First-principles data

Crystal & Space group & System & Theory & Result \\
\hline
In3Na5O4 & Pmm2 & uniaxial strain ε = +1% along [010] & DFT-PBE & total energy per atom referenced to zero strain 0.127 meV per atom; uniaxial stress (tension positive) 0.336 GPa \\
FeGe2 & Fmmm & +1% (001) biaxial strain & CHGNet 0.3.0 (machine-learned potential) & total energy per atom referenced to zero strain 0.961 meV per atom; average in-plane stress (tensile positive) 1.004 GPa \\
KHF2 & I4/mcm & -0.75% uniaxial strain along [100] & PET-OMat-S+D3(BJ) (machine-learned potential) & total energy per atom referenced to zero strain 0.095 meV per atom; uniaxial stress (tension positive) -0.300 GPa \\
ordered MoS0.5Se1.5 & - & isolated sheet, uniaxially strained by +1.5% along a shortest lattice vector & DFT-PBE & total energy per atom referenced to zero strain 2.258 meV per atom; σ_2D (uniaxial, tensile positive) 1.506 N/m \\